Relaxed structures from a DFT study of the gas-phase abstraction Rh(Me-amd)(CO)2 + F → Rh(CH3NC(CH3)NCH2)(CO)2 + HF; Me-amd: N,N'-dimethylacetamidinate

They can include metastable forms and fragments. Learned potentials proposed many of the starting structures.

The products' complex (6 C, 1 F, 9 H, 2 N, 2 O and 1 Rh atoms, doublet), relaxed in ωB97X-D3(BJ):
21
pbc="F F F"
Rh 0.51 -0.207 -1.767
C 1.902 0.203 -0.18
H 1.827 -0.937 2.23
H 1.807 1.269 -0.482
H 2.93 -0.171 -0.208
N 1.202 -0.149 0.952
C -0.117 0.151 0.964
C -0.805 0.241 2.297
H -0.126 -0.104 3.087
H -1.722 -0.368 2.314
H -1.089 1.285 2.505
N -0.726 0.303 -0.189
C -2.156 0.567 -0.235
H -2.411 1.008 -1.207
H -2.731 -0.368 -0.121
H -2.473 1.269 0.551
C -0.854 -0.444 -3.067
O -1.673 -0.588 -3.847
C 1.87 -0.662 -2.971
O 2.72 -0.936 -3.68
F 2.116 -1.361 3.055

The reactants' complex (6 C, 1 F, 9 H, 2 N, 2 O and 1 Rh atoms, doublet), relaxed in ωB97X-D3(BJ):
21
pbc="F F F"
Rh 0.186 0.175 -1.74
C 2.157 -0.231 0.973
H 3.024 -0.587 0.397
H 2.291 0.848 1.164
H 2.169 -0.761 1.942
N 0.951 -0.506 0.227
C -0.26 -0.295 0.702
C -0.58 -0.004 2.139
H -1.555 -0.423 2.422
H 0.189 -0.407 2.811
H -0.623 1.089 2.274
N -1.173 -0.293 -0.273
C -2.476 0.318 -0.122
H -2.403 1.42 -0.135
H -2.965 0.005 0.815
H -3.122 0.002 -0.954
C 0.066 -1.577 -2.407
O -0.023 -2.659 -2.744
C 1.607 0.752 -2.913
O 2.467 1.127 -3.548
F 0.073 2.006 -1.032
